DFT results

[r2SCAN] Ta3WSi2 [Fmm2, no. 42]: ρ = 13.89 g cm⁻³, energy above the convex hull of competing phases = 74 meV/atom, cohesion energy = 7.35 eV atom⁻¹, DOS(EF) = 0.66 per eV per atom
[PBEsol] Ta2WC3 [P63mc, no. 186]: bulk modulus K = 360 GPa
[r2SCAN+rVV10] CdIn2S4 [Fd-3m], (110) surface (remark: may be polar): specific surface energy = 0.73 J m-2
[r2SCAN] Pr8V4O15(AsO4)4Se [P1, no. 1]: ρ = 5.09 g cm⁻³, energy above the convex hull of competing phases = 49 meV/atom